Zn$_3$Ni$_3$Pt$_3$Zr$_2$Hf in Imm2, no. 44 by DFT (r2SCAN) (remark: doubtful: the cell and its end members may not have kept one structure) -> enthalpy of mixing ΔH$_{mix}$ from the F$\bar{4}$3m end members HfPtNiZn and ZrPtNiZn 0.035 meV/atom